We ran r2SCAN+U on Sr$_2$LuWO$_6$ (space group C2/m, monoclinic) and found that its CB effective mass m$_e$* at 4° from the a* direction is 0.66 m_0, its electron effective mass m$_e$* at 4° from c is 1.3 m_0 and its effective electron mass in the b direction is 1.3 m_0.